Computed values

r2SCAN (our DFT code, on a learned potential's structure, mesh ang: 24, spin orbit: True) gives an Ir Σ13(320) GB with Cl substituted for Ir at the open site a segregation energy per defect of -3.24 eV. DFT-r2SCAN gives Al_Si at the a-Ti0.33(Si,Ge)0.67/Si0.5Ge0.5 contact (sample 3, plane 2, site 1, neighbours: 2 Ge, 2 Si) a volume increase due to the dopant of 1.74 Å^3, an energy remaining after the dopant is removed of 0.00051 eV and a size of the volume change retained after the dopant is taken out of 0.18 Å^3. the mean of r2SCAN and BEEF-vdW gives the O/Cu(1 ML)/Rh/Cu(111) system subjected to +2.7% strain a ΔE_ads(O, θ = 1/4 ML) of -1.87 eV, a differential O adsorption energy from 1/4 to 1/2 ML of -0.45 eV and an energy to exchange the top two layers with adsorbed oxygen of -0.091 eV per atom. r2SCAN (our DFT code, on a learned potential's structure, mesh ang: 32) predicts that a Σ9(221) boundary in molybdenum with its spacious atomic site left vacant has a segregation energy per defect of -0.566 eV and a grain boundary energy (GBE) of 3.644 J/m^2. the mean of r2SCAN and BEEF-vdW predicts that O adsorbed on monolayer Mo on Au(111) has a ΔE_ads(O, θ = 1/4 ML) of -4.73 eV, a differential O adsorption energy from 1/4 to 1/2 ML of -4.61 eV, an adsorption energy E_ads of the O added between 1/2 and 1 ML of -4.02 eV, an adsorbate-induced work function change at 1/4 ML of -0.47 eV, an O–surface stretching frequency at 1/4 ML of 437 cm^-1 and an energy to exchange the top two layers with adsorbed oxygen of 1.5 eV per atom. r2SCAN (VASP, four layers) predicts that oxygen on Pt(111) at +1% strain has a ΔE_ads(O, θ = 1/4 ML) of -1.29 eV and an adsorbate-induced work function change at 1/4 ML of 0.12 eV. DFT-r2SCAN predicts that the Cu Σ11(113) grain boundary has a grain boundary energy (GBE) of 0.36 J/m^2, a volume expansion per unit boundary area of 0.152 angstrom and a specific grain boundary resistance of 0.061 fΩ m². r2SCAN (VASP, free layers: 3, k points: 12, layers: 6) predicts that chemisorbed oxygen on Cu/Re(0001) capped with one monolayer of Re has a ΔE_ads(O, θ = 1/4 ML) of -3.76 eV and an O–surface stretching frequency at 1/4 ML of 525 cm^-1.